First-principles data

crystal & case & functional & remark & ionization energy from the bulk VBM at the positive polar surface [eV] & bulk-referenced IP on the negative side of the polarization [eV] \\
\hline
slab model of the orthorhombic Pca21 Hf0.5Zr0.5O2 (011) surface (free-standing, 8 cation layers) & c-axis polarization, alternating hafnium and zirconium planes, H2O uptake of 3 per 37 Å² per side & one-shot HSE06 on r2SCAN+rVV10 orbitals and geometries & this method missed its lab check; sensitive to the arrangement of H; the k-mesh can miss a band edge & 6.27 & 8.57 \\